Calculations on Ge4SiS6 (#9) with r2SCAN+rVV10 and r2SCAN yield an effective mass of the electron polaron of 1.4 m₀.
Calculations on AlVO4 (aluminium orthovanadate) (#13) with r²SCAN yield an effective mass of the electron polaron of 5.8 m₀ and a m_pol (holes) of 2.1 m₀.